DFT results

At the EAM (force field) level, the (10-10) surface plane of CuAu3 (P6_3/mmc) (t_film = 9.7 Å) shows a surface energy of 1.33 J/m².
At the PBEsol+DMFT level, a neutral Li interstitial in AlVO4 (P2/c) (24-atom cell) shows a largest lasting moment of a d shell in the paramagnet of 0.974 μB and a largest instantaneous moment of a d shell of 1.598 μB.